[r2SCAN meta-GGA] InSb2Se4Br, atomically thin sheet: electron affinity = 4.31 eV
[DFT-LDA] MgCdZn4O6 [P3m1], neutral O vacancy (site 1 of 6), 36-atom cell: mean outward shift of the defect site's first shell of neighbours = -0.257 Å, largest shift of a host atom = 0.318 Å
[DFT-LDA] PtSnSeS3, atomically thin sheet: electron affinity = 5.00 eV
[DFT (PBEsol)] Pb2SnCGe2 [C2]: computed band gap = 0.00 eV